Computed values

Q: What does r²SCAN give for Ruddlesden–Popper K2SrTa2O7?
A: The lattice constant a is 3.985 Å and the lattice constant c is 21.80 Å.
Experiment gives it a = 3.977, c = 21.706 Å (Ruddlesden-Popper type).